First-principles data

When the elementary step Al(C2H5)3* → Al(C2H5)2* + C2H5* over the Al termination of RuAl(100) in the presence of preadsorbed oxygen (15.8 atoms/nm²) (1.07 nm² cell) is calculated with harmonic transition-state theory on rev-vdW-DF2 (remark: this method missed its lab check on clean surfaces' barriers; the surface itself rearranges; an adsorbed state may be short-lived; it may split as it lands; may include a further rebuilding of the surface; may be too fast, as any rise to the separated fragments isn't counted), the log10 of the forward rate constant in s⁻¹ at 200 °C is 11.3, the log10 of the forward rate constant in s⁻¹ at 300 °C is 11.5 and the log10 of the forward rate constant in s⁻¹ at 400 °C is 11.6.